HISS gives a (110) surface slab of V3W6Cr2 (around 8 Å in thickness, indices relative to the ordered structure's axes) a density of electronic states g(E) within roughly 0.2 eV on either side of the Fermi level of 0.533 states/eV per atom.